Mg2Pb6Te5SSe2 (space group No. 1) by HSE06 hybrid DFT (remark: doubtful: it includes the strain energy of another functional's geometry) → energy of mixing from MgPb3S3Se and MgPb3Te3Se in the Cm structure 7.447 meV/atom